Calculated properties

[GGA-PBE] ordered Sn0.5Ge0.5Te(010) surface (Cm), thickness t = 6.4 Å: electron affinity = 4.2 eV
[r²SCAN] baddeleyite-type NbNO(010) surface (P21/c), thickness t = 7.5 Å: electron affinity = 2.0 eV
[GGA-PBEsol] InGaPAs(11-20) surface (R3m), thickness t = 8.3 Å: electron affinity = 3.8 eV
[GGA-PBE] ZrTiO4 (P21), (001) surface, 10.3 Å film: electron affinity = 1.7 eV
[GGA-PBEsol] CsLi2Cl3(110) surface (Cmcm), thickness t = 7.3 Å: electron affinity = 1.5 eV
[PBEsol+D3] CuPt-ordered In2AsSb (R3m), (11-20) surface, 4.5 Å film: electron affinity = 3.5 eV
[LDA] AlBN2, 2D sheet: electron affinity = 1.5 eV
[GGA-PBEsol] ZrTiP2Cl2, 2D sheet (remark: doubtful): electron affinity = 4.8 eV